compound & system & method & remark & log₁₀ of the uptake-rate ratio of TiN(100) to Si3N4 at 150 °C & log₁₀ of the uptake-rate ratio of TiN(100) to Si3N4 at 250 °C & log₁₀ of the uptake-rate ratio of TiN(100) to Si3N4 at 350 °C \\
\hline
TiN(100) (bare) vs. a-Si3N4 (NH2: 4.3 nm⁻², NH: 4.3 nm⁻²) & initial uptake of ZrCl4 after the inhibitor butanethiol (100 Pa; a layer with a one-molecule gap in each cell wherever it stays), under 10 Pa of precursor & transition-state theory on optB88-vdW//r²SCAN+rVV10 (no better than guessing on published processes) & r2SCAN+rVV10 missed its lab check on sticking probabilities; first steps on ideal surfaces, not a film's selectivity; one patch of a glass that a learned potential made; the slab has a lower form; this approach missed its lab check on selectivity; uptake on Si3N4 may be too high; uptake on TiN(100) is rough & -13.9 & -12.2 & -11.1 \\